crystal & case & functional & remark & thermochemical onset at 0 K [eV] \\
\hline
electron-impact fragmentation of MoSF gas into the cation MoF⁺ and the atomic anion S⁻ & - & CCSD(T)//ωB97X-D3(BJ) & not checked against measurements; some of this molecule's thresholds have a large triples correction & 10.65 \\
e + HCO → H + CO+ + 2e (dissociative ionization, gas phase) & - & PBE0-D3(BJ)//ωB97X-D3(BJ) & not checked against measurements & 14.84 \\
e + TaCl$_2$Br$_3$ → Br + TaCl$_2$Br$_2$+ + 2e (dissociative ionization, gas phase) & - & B2GP-PLYP-D3(BJ)//ωB97X-D3(BJ) & not checked against measurements & 9.93 \\
dissociative electron capture by gaseous RuBr(CO)$_3$ to form the RuBr(CO)$_2$⁻ anion and neutral CO & - & CCSD(T)//ωB97X-D3(BJ) & not checked against measurements & -1.74 \\
the gas-phase dissociative ionization e⁻ + TeH(NCO) → TeH + NCO⁺ + 2 e⁻ & - & ωB97M-V//ωB97X-D3(BJ) & not checked against measurements & 14.02 \\
electron-impact fragmentation of ZrF$_3$Cl gas into the cation ZrF$_2$Cl⁺ and the atomic anion F⁻ & - & r2SCAN-D4//ωB97X-D3(BJ) & not checked against measurements & 11.20 \\
the gas-phase dissociative electron attachment e⁻ + AlClBr → AlCl⁻ + Br & - & CCSD(T)//ωB97X-D3(BJ) & not checked against measurements & 2.13 \\
electron-induced loss of a singly charged fluorine cation from gas-phase IrO$_2$F$_2$ leaving neutral IrO$_2$F and 2 free electrons & - & ωB97M-V//ωB97X-D3(BJ) & not checked against measurements; unsure, as CCSD(T) disagrees & 19.55 \\
e + AsOCl$_3$ → O + AsCl$_3$+ + 2e (dissociative ionization, gas phase) & - & r2SCAN-D4//ωB97X-D3(BJ) & not checked against measurements & 13.28 \\
gas-phase Rh(CO)⁺ production via e⁻ + Rh(CO)(NH$_3$) → Rh(CO)⁺ + NH$_3$ + 2e⁻ & - & r2SCAN-D4//ωB97X-D3(BJ) & not checked against measurements & 9.37 \\
dissociative electron attachment to gas-phase SiCl(OH)$_3$ yielding Cl⁻ and Si(OH)$_3$ & - & CCSD(T)//ωB97X-D3(BJ) & not checked against measurements & 1.57 \\
gas-phase dissociative ionization e⁻ + Mo(NtBu)2Br → Mo(NtBu)Br⁺ + NtBu + 2 e⁻ & - & PBE0-D3(BJ)//ωB97X-D3(BJ) & not checked against measurements & 11.52 \\
the gas-phase dissociative electron attachment e⁻ + ZrCl3(dmp) → ZrCl2(dmp) + Cl⁻ & dmp: 3-dimethylaminopropyl & ωB97M-V//ωB97X-D3(BJ) & not checked against measurements & 1.32 \\
gas-phase dissociative electron attachment e⁻ + NiPr2 → NiPr + iPr⁻ & parent molecule: diisopropylaminyl radical & ωB97M-V//ωB97X-D3(BJ) & not checked against measurements & 3.36 \\
gas-phase dissociative electron attachment e⁻ + Rh(PMe3) → Rh⁻ + PMe3 & - & ωB97M-V//ωB97X-D3(BJ) & not checked against measurements; an atom's spin-orbit lowering may be too small & 1.22 \\
dissociative electron attachment to gas-phase SiHFCl yielding Cl⁻ and SiHF & - & r2SCAN-D4//ωB97X-D3(BJ) & not checked against measurements & 0.18 \\
e + MoF$_4$Cl → F + MoF$_3$Cl+ + 2e (dissociative ionization, gas phase) & - & B2GP-PLYP-D3(BJ)//ωB97X-D3(BJ) & not checked against measurements & 13.12 \\
gas-phase electron-impact dissociative ionization Co(OH) + e⁻ → Co⁺ + OH + 2e⁻ & - & PBE0-D3(BJ)//ωB97X-D3(BJ) & not checked against measurements & 11.07 \\
the gas-phase dissociative ionization e⁻ + Mo(CO)2(PH3) → Mo(CO)2⁺ + PH3 + 2 e⁻ & - & ωB97M-V//ωB97X-D3(BJ) & not checked against measurements; unsure, as CCSD(T) disagrees & 8.38 \\
the gas-phase dissociative ionization e⁻ + n-C3F7OCH3 → C2F5⁺ + CH3OCF2 + 2 e⁻ & parent molecule: heptafluoropropyl methyl ether & r2SCAN-D4//ωB97X-D3(BJ) & - & 12.88 \\
gas-phase ion-pair formation e⁻ + GeH2Et → GeH2⁻ + C2H5⁺ + e⁻ & - & ωB97M-V//ωB97X-D3(BJ) & not checked against measurements & 8.91 \\
gas-phase dissociative electron attachment e⁻ + Mo(NtBu)Me2 → MoMe2⁻ + NtBu & - & r2SCAN-D4//ωB97X-D3(BJ) & not checked against measurements; a ground state's spin is unsure & 3.98 \\
the gas-phase dissociative electron attachment e⁻ + AuCl(PMe3) → Au(PMe3)⁻ (as loosely held pieces) + Cl & - & B2GP-PLYP-D3(BJ)//ωB97X-D3(BJ) & not checked against measurements & 3.51 \\
the gas-phase ion-pair formation e⁻ + BOCl2 → BCl2⁺ + O⁻ + e⁻ & - & PBE0-D3(BJ)//ωB97X-D3(BJ) & not checked against measurements & 11.85 \\
gas-phase dissociative electron attachment e⁻ + GeCl3(NEtMe) → GeCl2(NEtMe)⁻ + Cl & - & ωB97M-V//ωB97X-D3(BJ) & not checked against measurements & 0.71 \\
gas-phase ion-pair formation e⁻ + InH(NEt2) → InH⁻ + NEt2⁺ (rearranged) + e⁻ & - & CCSD(T)//ωB97X-D3(BJ) & not checked against measurements & 5.93 \\
the gas-phase ion-pair formation e⁻ + HfBr(NMe2)2 → Hf(NMe2)2⁺ + Br⁻ + e⁻ & - & B2GP-PLYP-D3(BJ)//ωB97X-D3(BJ) & not checked against measurements & 7.06 \\
the gas-phase dissociative ionization e⁻ + HfCl2(OtBu) → HfCl2⁺ + OtBu + 2 e⁻ & - & r2SCAN-D4//ωB97X-D3(BJ) & not checked against measurements & 12.82 \\
gas-phase dissociative ionization e⁻ + Zr(CH2tBu)Cl3 → ZrCl3 + CH2tBu⁺ (rearranged) + 2 e⁻ & - & ωB97M-V//ωB97X-D3(BJ) & not checked against measurements & 9.27 \\
the gas-phase dissociative electron attachment e⁻ + IrCp(CNMe) → IrCp + CNMe⁻ (as loosely held pieces) & CNMe: methyl isocyanide & PBE0-D3(BJ)//ωB97X-D3(BJ) & not checked against measurements; a ground state's spin is unsure & 3.42 \\
dissociative electron attachment to gas-phase ZnFI yielding F⁻ and ZnI & - & CCSD(T)//ωB97X-D3(BJ) & not checked against measurements & 1.86 \\
the gas-phase dissociative electron attachment e⁻ + InHF2 → InF2 + H⁻ & - & r2SCAN-D4//ωB97X-D3(BJ) & not checked against measurements & 2.10 \\